Calculated properties

formula	symmetry	system	method	remark	isotropic part of the ²⁵Mg hyperfine tensor [MHz]	anisotropic ²⁵Mg hyperfine coupling constant b (A∥ = a + 2b) [MHz]
MgO	Fm-3m	N on O's site next to Na on Mg's site, charge +1, spin 1/2, about Cs symmetry, nucleus: Mg with 5 O at 1.93 to 2.15 Å and 1 N at 1.97 Å, 1.97 Å from the atom with the most spin	r2SCAN on HSE06 geometries	this charge is never the stable one; the isotropic part lacks core polarization	2.50	-0.27